DFT results

V(C2O4)(H2O)4⁺ (aq), octahedral, triplet, ligand bound by 2 carboxyl O; ligand, in any protonation state: oxalate
functional: ωB97M-V/SMD//B3LYP-D4 with no outer waters
lowest Wiberg bond order from V to the ligand's carboxyl O: 0.50
highest Wiberg bond order from V to the ligand's carboxyl O: 0.51
lowest Wiberg bond order from V to water: 0.33
highest Wiberg bond order from V to water: 0.36